{"formula": "alpha-Al2O3", "sg": "R-3c, #167", "case": "copper interstitial, charge +1, atom: Al with 6 O at 1.85 to 2.00 Å and 1 Cu at 2.18 Å, 2.2 Å from the defect", "xc": "DFT-r2SCAN", "ground-state q_Bader(Al) [e]": 2.50, "defect-induced change in the Bader charge on aluminum [e]": -0.02}
{"formula": "wurtzite AlN", "sg": "P63mc", "case": "B on Al's site next to interstitial N, charge -1", "xc": "DFT-r2SCAN", "q_Bader(Al) averaged over 2 atoms 3.1 Å from the defect center [e]": 2.40, "Bader charge on a single Al atom at 3.2 Å from the defect centre [e]": 2.40, "q_Bader(N) averaged over 2 atoms 3.2 Å from the defect center [e]": -2.39, "q_Bader(Al) averaged over 2 atoms 3.6 Å from the defect center [e]": 2.39, "q_Bader(N) averaged over 2 atoms 4.4 Å from the defect center [e]": -2.40}
{"formula": "clean (110)-oriented RuAl surface", "case": "surface Al atom (bonded to 6 Ru and 3 Al, and to Cl of the adsorbate; level with the adsorbate-free surface's top heavy atom) beside reacted HCl (split into Cl (on Al and Ru) and H (on Ru)), coverage = 1.00/nm2", "xc": "r2SCAN on r2SCAN+rVV10 geometries", "remark": "other products may be lower", "ground-state partial charge on Al from Bader analysis [e]": 1.88, "Bader charge of Al with the core hole (hole charge included) [e]": 0.55}
{"formula": "bare NiAl(110)", "case": "surface Al atom (bonded to 6 Ni and 4 Al, and to N of the adsorbate; 0.1 Å above the adsorbate-free surface's top heavy atom; one of 2 alike) beside intact adsorbed NH, coverage 1.08 per nm²", "xc": "r2SCAN on r2SCAN+rVV10 geometries", "ground-state partial charge on Al from Bader analysis [e]": 1.82, "Bader charge of Al with the core hole (hole charge included) [e]": 0.60}